Computed values

formula, symmetry, theory, E_form [eV per atom]
Ti₂MoC, Cmcm, r2SCAN meta-GGA, -0.35